Compound & Space group & System & Functional & Remark & Result \\
\hline
thermal ALD of CoAl on Al/Co-terminated CoAl(110) from Co(Me-amd)2, then Al(CH3)3 & - & doses: 10 Pa for 2 s then 100 Pa for 10 s, with 5 s purges, Me-amd: N,N'-dimethylacetamidinate & a mean-field microkinetic model on RPBE//rev-vdW-DF2 (worse than guessing on published processes) & this model missed its lab check; the model has no sink for the precursor's carbon, so any that stays limits growth; no growth of CoAl, with solid C favoured; that may be false, as this functional puts deposition too far uphill; the co-reactant alone keeps depositing its own metal; not yet steady & net Al gain per ALD cycle at a substrate temperature of 300 °C 0.27 atoms/nm²; net Co gain per ALD cycle at a substrate temperature of 300 °C 0.00 atoms/nm² \\
gas-phase reaction CH3I → CH2I + H & - & - & a collision-limit estimate on ωB97M-V//PBE0-D3(BJ) & not checked against measurements & upper-bound log10 k(p→∞) at 200 °C, with k in s⁻¹ -29.3; upper-bound log10 k(p→∞) at 300 °C, with k in s⁻¹ -21.2; upper-bound log10 k(p→∞) at 400 °C, with k in s⁻¹ -15.4 \\
surface reaction Al(CH$_{3}$CH(CH$_{2}$)CH$_{3}$)2(Me-amd)(ads) → Al(CH$_{3}$CH(CH$_{2}$)CH$_{3}$)(Me-amd)(ads) + CH$_{3}$CH(CH$_{2}$)CH$_{3}$(ads) on Al/Sc-terminated Al$_{3}$Sc(111) & - & Me-amd: N,N'-dimethylacetamidinate & optB88-vdW//rev-vdW-DF2 & this method puts whole depositions too far uphill & surface reaction energy ΔE, each adsorbate in its own cell -0.25 eV \\
(2×1)-reconstructed Si$_{0.5}$Ge$_{0.5}$(100) with each dimer atom capped by one Cl & - & SiH4 adsorbed, 1.22 nm² cell & transition-state theory on ωB97M-V//r2SCAN+rVV10 & not checked against measurements; one random arrangement of the alloy & Arrhenius E$_{des}$ for intact molecular desorption at 250 °C 0.05 eV; log10 of the first-order rate constant for molecular desorption in s⁻¹ at 150 °C 12.4; log10 of the first-order rate constant for molecular desorption in s⁻¹ at 250 °C 12.6; log10 of the first-order rate constant for molecular desorption in s⁻¹ at 350 °C 12.6; log10 of the first-order rate constant for molecular desorption in s⁻¹ at 450 °C 12.6 \\
pair of neutral H and W atoms in vacuum & - & lowest electronic state found, head-on collision, by centre-of-mass energy & scalar-relativistic r2SCAN & not checked against measurements & r$_{min}$ at 300 eV 0.3688 Å; r$_{min}$ at 1000 eV 0.2224 Å; r$_{min}$ at 3000 eV 0.1287 Å \\
polar Pca2₁ Hf$_{0.5}$Zr$_{0.5}$O$_{2}$ containing Lu on 6.25% of cation sites together with compensating O-site vacancies on 1.56% of O sites & - & (001) film at +2% biaxial strain, one quasi-random Hf15Zr15Lu2O63 cell, single domain, axis 1 the long one and 3 along the polarization as counted from fluorite & r2SCAN+rVV10 & not checked against measurements & elastic modulus C11 268 GPa; elastic modulus C22 362 GPa; elastic modulus C33 351 GPa; elastic modulus C23 110 GPa; elastic modulus C13 80 GPa; elastic modulus C12 85 GPa \\
CuAl & C2/m & Cu on Al's site, site of multiplicity 4 and symmetry m, lowest such form found, cell with β = 125° & r2SCAN + dilute-defect thermodynamics & not checked against measurements & apparent activation energy of defect formation at 300 °C in the perfectly stoichiometric compound 0.77 eV; apparent activation energy of defect formation at 300 °C for a 0.2 at.% Al excess 1.29 eV; apparent activation energy of defect formation at 300 °C for a 0.2 at.% Cu excess 0.34 eV \\
tetragonal (P42/nmc) Hf0.5Zr0.5O2 with Al on 6.25% of the cation sites and compensating vacancies on 1.56% of the O sites & - & clamped to the polar phase's (111) plane at +2% biaxial strain, in its own lowest orientation, one quasi-random Hf15Zr15Al2O63 cell & r2SCAN+rVV10 & the tetragonal cell is distorted, and is tetragonal only on average & effective coordination number (ECN) of Al 4.3; mean bond length of aluminum atoms 1.845 Å; effective coordination number (ECN) of Hf 6.0; mean bond length of hafnium atoms 2.100 Å; effective coordination number (ECN) of Zr 6.7; mean bond length of zirconium atoms 2.157 Å \\
S substituting for Cu at the coincidence interface of Al-terminated θ-CuAl2(001) with two sheets of graphene & - & most stable site, one solute atom per 1.08 nm², matched at 3:20 surface cells, rotated by 15°, graphene strained by 3.5% and -0.4% & r2SCAN+rVV10 & an idealized interface, with no sites tried inside the graphene & distance between the sulfur solute and its closest aluminum neighbor 2.43 Å; distance between the sulfur solute and its closest carbon neighbor 3.12 Å; Voronoi volume of the S solute 18.5 Å^3 \\
the gas-phase dissociative electron attachment e⁻ + InMe(NMe2)2 → In(NMe2)2⁻ + CH3 & - & - & r2SCAN-D4//ωB97X-D3(BJ) & not checked against measurements & thermodynamic threshold (T = 0 K) 0.36 eV \\
an isolated pair of neutral Ni and Se atoms & - & lowest electronic state found, positive if the Se end is positive & scalar-relativistic r2SCAN & - & dipole moment with the atoms 1.2 Å apart -0.58 D; dipole moment with the atoms 1.3 Å apart -1.11 D; dipole moment with the atoms 1.4 Å apart -1.51 D; dipole moment with the atoms 1.5 Å apart -1.84 D; dipole moment with the atoms 1.6 Å apart -2.17 D; dipole moment with the atoms 1.8 Å apart -2.81 D \\
CH$_{2}$NC* decomposition to CH$_{2}$* + CN* on an Ni-terminated δ-Ni$_{2}$Si(100) slab with axes labelled so that b < a < c & - & - & RPBE//rev-vdW-DF2 & - & transition-state energy relative to the adsorbed reactant 0.82 eV \\
Si3N4 on the polar faces of Al0.25Ga0.75N & - & N atom (bonded to 1 H at 1.01 Å, 1 Al at 1.89 Å and 2 Ga at 1.93 to 1.95 Å; 1.0 Å into the Al0.25Ga0.75N from the interface at the N face (000-1) of Al0.25Ga0.75N) in a stack & HSE06 ΔSCF & atoms' shifts narrowly missed their lab check; one small model of the interface & N 1s chemical shift from the average binding energy in the bulk-like region of the Al$_{0.25}$Ga$_{0.75}$N 0.84 eV \\
hydroxylated wurtzite ZnO(0001) (5.6 bridging OH nm⁻²) & - & reaction O-H* + SnMe(NMe2)3 → O-SnMe(NMe2)2* + HNMe2 (first ligand exchange), 1.08 nm² cell & r2SCAN+rVV10 & the polar slab has an unscreened field & transition-state interatomic distance of the H–N bond made in the reaction 1.36 Å; transition-state interatomic distance of the Sn–O bond made in the reaction 2.17 Å; TS bond length of the O–H bond that is cleaved 1.16 Å; TS bond length of the Sn–N bond that is cleaved 2.33 Å; lower-bound estimate of the transition structure's imaginary frequency 739 cm^-1 \\
free-standing (010) slab of polar orthorhombic (Pca21) ZrO$_{2}$ with 2 cation layers & - & polar axis c, in-plane lattice relaxed, with areas as cut, bare & r2SCAN+rVV10 & not checked against measurements; the film left that phase as it relaxed, and what it became depends on the search & eff. coordination no., cation layer 1 from the surface, avg. of both faces 4.9 \\
wurtzite AlN & P63mc & Li on Al's site next to interstitial H, in its lowest form at each charge & HSE06 & the spin is unsure; not checked against measurements & (+1/0) thermodynamic transition level above the valence band edge 0.52 eV; pressure coefficient of the energy separation from the VBM up to the (+1/0) level -5 meV/GPa; pressure coefficient of E$_{C}$ − ε(+1/0) 49 meV/GPa \\